First-principles data

Compound & Space group & Case & Method & Remark & Surface energy [J/m2] \\
\hline
(100)-oriented Pt$_3$Ag$_2$Au$_4$ surface & Cm & - & r2SCAN+rVV10 & - & 1.54 \\
Mg4HgS5 & I4/m & (001) surface & r2SCAN+rVV10 & - & 0.58 \\
(10-10)-oriented Sr$_3$SnO surface & P6$_3$/mmc & - & r2SCAN meta-GGA & - & 0.79 \\
(110)-oriented Zr$_3$Al surface & Pm-3n & - & r2SCAN meta-GGA & - & 1.84 \\
(107)-oriented Ti$_2$NbB$_4$ surface & Imm2 & - & r2SCAN meta-GGA & - & 3.25 \\
Be4TeO7 & P63mc & (11-20) surface & r2SCAN meta-GGA & may be polar & 1.94 \\
(10-12)-oriented Sc$_5$Ge$_3$ surface & P6$_3$/mcm & - & r2SCAN meta-GGA & - & 1.36 \\
VO2(OH) & P21/c & (20-1) surface & r2SCAN+U+rVV10 & perhaps lowered by a distortion & 0.66 \\
(111)-oriented NbGaSi surface & Cmcm & - & r2SCAN meta-GGA & - & 1.77 \\
(01-13)-oriented Zr$_2$O surface & P-3m1 & - & r2SCAN meta-GGA & - & 1.77 \\
(100)-oriented La$_7$ThTa$_7$SiO$_{32}$ surface & P1 & - & r2SCAN meta-GGA & - & 0.95 \\
silver cobalt oxide (AgCoO$_2$) & P6$_3$/mmc & (20-21) surface plane, no spin & r2SCAN+U+rVV10 & may be polar & 1.71 \\
GaAl3Sb4 & I-42m & (102) surface & r2SCAN meta-GGA & - & 0.63 \\
(01-12)-oriented GdScO$_2$ surface & R-3m & - & r2SCAN meta-GGA & - & 0.89 \\
(011)-oriented OsSiAsP surface & Pnma & - & r2SCAN meta-GGA & - & 1.46 \\
(210)-oriented NiPtSi$_2$ surface & P2$_1$/m & no spin & r2SCAN meta-GGA & - & 1.63 \\
Pd3Au3Zn2Ga2Al2 & P-3m1 & (11-20) surface & r2SCAN meta-GGA & - & 0.91 \\
(021)-oriented LuY$_4$Co$_4$Al$_3$ surface & Pmc2$_1$ & - & r2SCAN meta-GGA & - & 1.16 \\
(10-10)-oriented Ni$_5$CuGe$_3$ surface & P6$_3$/mcm & no spin & r2SCAN meta-GGA & - & 1.28 \\
HoAl3 & R-3m & (0001) surface & r2SCAN meta-GGA & - & 1.39 \\
(20-21)-oriented Hf$_2$TaAlC$_2$ surface & P6$_3$/mmc & - & r2SCAN meta-GGA & - & 2.18 \\
(101)-oriented SrNd$_2$Co$_2$ThO$_8$ surface & P4/mmm & - & r2SCAN meta-GGA & - & 1.08 \\
LiMg2Al9Sb8Te4 & I222 & (031) surface & r2SCAN+rVV10 & - & 0.64 \\
(001)-oriented HfTi$_2$TaAu$_2$N$_2$ surface & P2$_1$/m & - & r2SCAN meta-GGA & - & 1.06 \\